According to vdW-DF2, a nitrogen dopant on a carbon site in Nb4AuSiC2 (space group P-6m2, hexagonal) (1 in 8) (remark: doubtful: it includes the strain energy of another functional's geometry) has a ΔE_sub of -0.8 eV.

At the DFT (r2SCAN) level, a lutetium dopant on a palladium site in Cu3Au-type PdCu3 (1 in 8) shows a ΔE_sub of 0.4 eV.

At the DFT (LDA) level, a sulfur dopant on a phosphorus site (4-fold site) in tungsten diphosphide (space group Cmc2_1, orthorhombic) (1 in 24) (remark: doubtful: it includes the strain energy of another functional's geometry) shows a ΔE_sub of 0.0 eV.

According to hybrid DFT (HSE06), a zinc dopant on an aluminum site (next to 4 Rh and 4 Ru) in RuRhCoAl3 (space group P4mm, tetragonal) (1 in 12) has a ΔE_sub of 1.8 eV.

According to PET-OMat-S+D3(BJ) (machine-learned potential), a gold dopant on a tin site in RbSn2Cl5 (space group Fmmm, orthorhombic) (1 in 8) has a ΔE_sub of 2.3 eV.

According to PET-OMat-S (machine-learned potential), As substituting for Si in V5MnSi2 (space group P-4m2) (1 in 8) has a ΔE_sub of 0.2 eV.

At the OFR2 level, a gold dopant on a silver site in SrAg2Al3 (space group P6/mmm, hexagonal) (1 in 12) (remark: doubtful: it includes the strain energy of another functional's geometry) shows a ΔE_sub of -0.8 eV.

At the DFT (LDA) level, a cadmium dopant on a lanthanum site in lanthanum cuprate (space group Cmce, orthorhombic) (1 in 8) (remark: doubtful: it includes the strain energy of another functional's geometry) shows a ΔE_sub of 6.5 eV.

At the vdW-DF-cx level, an arsenic dopant on a bismuth site in CsKPb2Bi2 (space group Cm, monoclinic) (1 in 12) (remark: doubtful: it includes the strain energy of another functional's geometry) shows a ΔE_sub of 0.1 eV.

According to DFT (r2SCAN), a sulfur dopant on a carbon site (next to 4 Si) in ordered Ge0.5Si2.5C (space group P3m1, trigonal) (1 in 8) (remark: doubtful: the cell, or its vacuum, may be too small for this result) has a ΔE_sub of -0.8 eV.

According to r2SCAN+D3(BJ), a tellurium dopant on a bromine site in CuAs7PS7Br (space group P2_1/c, monoclinic) (1 in 4) has a ΔE_sub of 2.3 eV.

According to PET-MAD-S 1.6 (machine-learned potential), a zinc dopant on a gallium site in Sc2AgGa (space group P4/mmm, tetragonal) (1 in 8) has a ΔE_sub of 0.3 eV.